Task: estimate the DFT (r2SCAN) result for the (301) surface of LuPt2Si (Pnma).
Answer: work function 4.34 eV

Q: What does DFT (r2SCAN) give for the (100) surface plane of CaPtSi (P2₁3)?
A: The work function is 3.60 eV.

Task: estimate the r2SCAN+rVV10 result for the (110) surface plane of NbRuSb (F4̄3m).
Answer: work function 4.25 eV